Q: What does r2SCAN give for an In atom (neighbours O at 2.10, 2.11, 2.19, 2.26, 2.32 and 2.51 Å; nearest metal Ga at 3.22 Å; 4.41 Å from the defect) at interstitial H (charge 0; as H on metal; nearest metals Zn at 1.7 Å, Zn at 1.8 Å, Ga at 2.9 Å, Zn at 3.4 Å and Zn at 3.5 Å) in amorphous InGaZnO4 (cooled at 3 K/ps) (remark: a learned potential made the glass; this method's Ga and In couplings were 30 to 70% too small in two measured radicals; the isotropic part lacks core polarization; this form is never the stable one in HSE06)?
A: The isotropic ¹¹⁵In hyperfine coupling is -75.7 MHz, the principal ¹¹⁵In hyperfine value (smallest in size) is -71.4 MHz, the principal ¹¹⁵In hyperfine value (middle in size) is -77.2 MHz and the principal ¹¹⁵In hyperfine value (largest in size) is -78.5 MHz.